Simulation summary

SiSe₂ (silicon(IV) selenide) in P2₁/c, Pb on the Si site (site 2 of 2), 1 in 8 | rMGGAC | computed E_LUMO − E_HOMO 1.339 eV
Mo₅W₄ in I4/mmm | HSE06 hybrid DFT | computed E_gap 0.00 eV
GeSi4C4Sn in Cm, Al substituting for Ge, 1 in 5 | HSE06 hybrid DFT | electronic density of states near the Fermi level (within about 0.4 eV) 0.074 states/eV per atom
CoFeSi in Pnma, (010) facet, 7.4 Å film | DFT-LDA (remark: doubtful: it includes the strain energy of another functional's geometry) | γ_surf 2.88 J m⁻²
WTa₃C₂N₂ in Pmm2 | N12 | electronic density of states near the Fermi level (within about 0.4 eV) 0.401 states/eV per atom
InOsO₄ in P2₁/c | r2SCAN meta-GGA | ΔEf -1.36 eV per atom
Cd₁₂Gd₃La in P-6m2 | HISS | electronic density of states near the Fermi level (within about 0.4 eV) 0.436 states/eV per atom | spin polarisation near the Fermi level -6.57 % | maximum spin magnetic moment on a single atom 7.243 Bohr magnetons
HgAg₂GeTe₄ in I-42m, (100) facet, 6.3 Å film | HSE06 hybrid DFT | computed lowest direct band-gap energy E_dir 1.617 eV
NbS₂ (niobium(IV) sulfide) in R3m, sheet, 4 layers | HISS | electronic density of states near the Fermi level (within about 0.2 eV) 0.510 states/eV per atom
delta-Al₃FeSi₂ in Pbcn, Os on the Fe site, 1 in 4 | GGA-PBEsol | electronic density of states near the Fermi level (within about 0.4 eV) 0.259 states/eV per atom
SrRhZn in P4/nmm, (100) surface, 6.7 Å film | r2SCAN meta-GGA | γ_surf 0.90 J m⁻²
ZrYP₂ in R-3m, (11-20) facet, 13.3 Å film | r2SCAN meta-GGA | average nearest-neighbor distance 2.648 angstrom | film thickness (nucleus to nucleus) 11.74 angstrom | smallest interatomic separation 2.491 angstrom